First-principles data

Crystal, Symmetry, Case, Method, Remark, Result
CsCdCl2Br, P4/mmm, "neutral Cs monovacancy (V_Cs), supercell size: 40 atoms", r²SCAN, doubtful, net spin magnetisation per cell 0.903 Bohr magnetons
zinc oxide, R3m, "N dopant on an O site (N_O) (site 3 of 4), 25% N doping", rMS-RPBEl, doubtful, net spin magnetisation per cell 0.316 Bohr magnetons; max. atomic spin moment m_s 0.184 Bohr magnetons
Sc3AlO6, C2/m, "neutral Sc monovacancy (V_Sc) (6-fold site), supercell size: 40 atoms", vdW-DF2, -, net spin magnetisation per cell 2.953 Bohr magnetons; max. atomic spin moment m_s 0.508 Bohr magnetons
monoclinic double perovskite strontium cobalt tungstate, -, "Mo dopant on a W site (Mo_W), site fraction 1/4", r²SCAN, -, net spin magnetisation per cell 12 Bohr magnetons; max. atomic spin moment m_s 2.660 Bohr magnetons
TiN3Cl3, P-1, "O substituting for Cl (site 3 of 3), 16.7% O", r2SCAN+D3(BJ)-ATM, -, net spin magnetisation per cell 1 Bohr magnetons; max. atomic spin moment m_s 0.242 Bohr magnetons
Na3Mg2BiO6, C2/m, "neutral Bi on the Mg site (Bi_Mg), supercell size: 36 atoms", PBEsol, -, net spin magnetisation per cell 0.977 Bohr magnetons; max. atomic spin moment m_s 0.139 Bohr magnetons
Cu2SnCl6, -, "neutral Sn monovacancy (V_Sn) in a sheet, supercell size: 36 atoms", vdW-DF2, -, net spin magnetisation per cell 4 Bohr magnetons; max. atomic spin moment m_s 0.372 Bohr magnetons
ferroelectric lithium niobate, R3c, "Ni dopant on a Li site (Ni_Li), site fraction 1/8", r²SCAN, -, net spin magnetisation per cell 1 Bohr magnetons; max. atomic spin moment m_s 1.524 Bohr magnetons
BeCd3Te4, I-42m, "Ga dopant on a Cd site (Ga_Cd) (site 1 of 2), site fraction 1/15", PBEsol+D3(BJ), doubtful, net spin magnetisation per cell 0.164 Bohr magnetons; max. atomic spin moment m_s 0.030 Bohr magnetons
ordered Mg0.5Zn0.5Se, Cm, "neutral Zn monovacancy (V_Zn) (site 3 of 3), supercell size: 24 atoms", r²SCAN, -, net spin magnetisation per cell 2 Bohr magnetons; max. atomic spin moment m_s 0.342 Bohr magnetons
HfCrFeAl, F-43m, "neutral B interstitial, 32-atom cell", SCAN+rVV10, doubtful, net spin magnetisation per cell 25 Bohr magnetons; max. atomic spin moment m_s 3.459 Bohr magnetons
germanium nitride, I41/amd, "Mo dopant on a Ge site (Mo_Ge) (6-fold site), site fraction 1/12", r2SCAN+rVV10, -, net spin magnetisation per cell 2 Bohr magnetons; max. atomic spin moment m_s 1.231 Bohr magnetons
ordered In0.75Al0.25P0.75As0.25, Pmm2, "neutral As monovacancy (V_As), supercell size: 32 atoms", rev-vdW-DF2, "doubtful: the moment doesn't fit the electron count, so bands are partly filled on this k-mesh", net spin magnetisation per cell 0.719 Bohr magnetons; max. atomic spin moment m_s 0.055 Bohr magnetons
ordered In0.5Al0.5P0.5Sb0.5, R3m, "neutral P monovacancy (V_P) (next to 3 Al and 1 In), supercell size: 32 atoms", SOGGA, doubtful, net spin magnetisation per cell 0.429 Bohr magnetons; max. atomic spin moment m_s 0.057 Bohr magnetons
ZnTe, P6422, "Co substituting for Zn, 1 in 12", PBEsol, "doubtful: the moment doesn't fit the electron count, so bands are partly filled on this k-mesh", net spin magnetisation per cell 2.87 Bohr magnetons; max. atomic spin moment m_s 1.999 Bohr magnetons
CaFeOSe, P21, "neutral Se monovacancy (V_Se), supercell size: 32 atoms", PBEsol, -, net spin magnetisation per cell 0.000 Bohr magnetons; max. atomic spin moment m_s 2.823 Bohr magnetons
Cd2HfSnO6, R3, "In dopant on a Sn site (In_Sn), site fraction 1/4", r²SCAN, "doubtful: the moment doesn't fit the electron count, so bands are partly filled on this k-mesh", net spin magnetisation per cell 0.876 Bohr magnetons; max. atomic spin moment m_s 0.066 Bohr magnetons
TiHf2NbO8, Cmmm, "neutral Li interstitial defect (Li_i), supercell size: 24 atoms", AM05, -, net spin magnetisation per cell 2.98 Bohr magnetons; max. atomic spin moment m_s 0.756 Bohr magnetons
Ca2Ga2O5, Ima2, "P substituting for O (6-fold site), 1 in 20", PBEsol, -, net spin magnetisation per cell 1 Bohr magnetons; max. atomic spin moment m_s 0.335 Bohr magnetons
MgMoN2, P63/mmc, "Mn substituting for Mg, 12.5% Mn", r2SCAN-L, -, net spin magnetisation per cell 5 Bohr magnetons; max. atomic spin moment m_s 4.185 Bohr magnetons
ordered Sr0.75Ca0.25S, Cmmm, "As dopant on a S site (As_S) (next to 1 Ca and 5 Sr), site fraction 1/16", vdW-DF-C09, -, net spin magnetisation per cell 1 Bohr magnetons; max. atomic spin moment m_s 0.660 Bohr magnetons
Cu2ZnI4, I-42m, "Cd substituting for Cu, 1 in 10", PBEsol, "doubtful: the moment doesn't fit the electron count, so bands are partly filled on this k-mesh", net spin magnetisation per cell 0.750 Bohr magnetons; max. atomic spin moment m_s 0.262 Bohr magnetons
tribarium silicate, I4/mcm, "Na dopant on a Ba site (Na_Ba) (10-fold site), site fraction 1/12", HSE06, -, net spin magnetisation per cell 1 Bohr magnetons
CaCrF5, C2/m, "Ni dopant on a Cr site (Ni_Cr) (site 1 of 2), site fraction 1/4", WC, doubtful, net spin magnetisation per cell 0.320 Bohr magnetons; max. atomic spin moment m_s 2.567 Bohr magnetons
NbVO5, Pnma, "Hf dopant on a Nb site (Hf_Nb), site fraction 1/4", r2SCAN+rVV10, "doubtful: the moment doesn't fit the electron count, so bands are partly filled on this k-mesh", net spin magnetisation per cell 0.503 Bohr magnetons; max. atomic spin moment m_s 0.265 Bohr magnetons
Mg2ZnBN3, P63/mmc, "neutral B monovacancy (V_B), supercell size: 42 atoms", r²SCAN, -, net spin magnetisation per cell 1 Bohr magnetons; max. atomic spin moment m_s 0.273 Bohr magnetons
Li4NbFe3O12, P2, "Co dopant on a Fe site (Co_Fe) (site 2 of 3), site fraction 1/6", r²SCAN, not the ground state, net spin magnetisation per cell 17 Bohr magnetons; max. atomic spin moment m_s 2.381 Bohr magnetons
CsCu2Cl2I, P21/m, "neutral Cl interstitial, 24-atom cell", r2SCAN+D3(BJ), -, net spin magnetisation per cell 1 Bohr magnetons; max. atomic spin moment m_s 0.190 Bohr magnetons
WNiAl2, Fm-3m, "Mn dopant on a Ni site (Mn_Ni), 25% Mn doping", WC, doubtful, net spin magnetisation per cell 3.88 Bohr magnetons
magnesium telluride, F-43m, "Ga dopant on a Mg site (Ga_Mg), site fraction 1/16", SCAN+rVV10, -, net spin magnetisation per cell 1 Bohr magnetons; max. atomic spin moment m_s 0.266 Bohr magnetons
eldfellite (NaFeS2O8), -, "neutral Fe on the S site (Fe_S), supercell size: 36 atoms", GAM, not the ground state, net spin magnetisation per cell 17 Bohr magnetons; max. atomic spin moment m_s 4.046 Bohr magnetons
strontium hexafluorotitanate, Fm-3m, "Bi dopant on a Ti site (Bi_Ti), site fraction 1/4", r²SCAN, -, net spin magnetisation per cell 1 Bohr magnetons; max. atomic spin moment m_s 0.231 Bohr magnetons